{"formula": "SnGd2O5", "sg": "No. 8", "xc": "r²SCAN+rVV10", "calculated bandgap [eV]": 3.52}
{"formula": "TiMnN2", "sg": "No. 156", "xc": "HSE06 hybrid DFT", "calculated bandgap [eV]": 1.56}
{"formula": "NiCuLu2O5", "sg": "No. 26", "xc": "r²SCAN+U", "calculated bandgap [eV]": 0.00}
{"formula": "ReBrCl3", "sg": "No. 61", "xc": "HSE06 hybrid DFT", "calculated bandgap [eV]": 2.33}